Task: estimate the GGA-PBEsol result for SrPdCd<sub>2</sub> (Cmcm, No. 63) (wavelength: 532, thickness: 10).
Answer: lowest principal plasma energy 3.61 eV, optical reflectance for 532 nm light 54 %, Q<sub>LSP</sub> (−ε′/ε″) at 532 nm 0.51, L* value 82, a* 7 and colour coordinate b* 9